DFT results

CsRbGd2O4 (P-6m2) was studied in r²SCAN, where its E_f equals -2.84 eV atom⁻¹. Within r2SCAN+rVV10, La4ZnSb2 (I-42d, tetragonal) is found to have an E_f of -0.94 eV atom⁻¹. NiPdAl2 (P4/mmm) was studied in r²SCAN, where its E_f equals -0.77 eV atom⁻¹. Zr4GaSi7 (Imm2, orthorhombic) was studied in r²SCAN, where its E_f equals -0.66 eV atom⁻¹.